Ba2SrLa3Ca6 intermetallic [I4mm, no. 107], ε_biax = +3% in the (110) plane by DFT (PBEsol) => atomic volume 43.7 Å³ per atom
B2 MgSc [Pm-3m, no. 221] by BEEF-vdW => atomic volume 23.3 Å³ per atom
AlAsGa4P4 [R3m, no. 160] by PET-OMAD-S (machine-learned potential) => atomic volume 20.7 Å³ per atom
CaHfPt2 [P4/mmm] by DFT (PBEsol) => atomic volume 19.6 Å³ per atom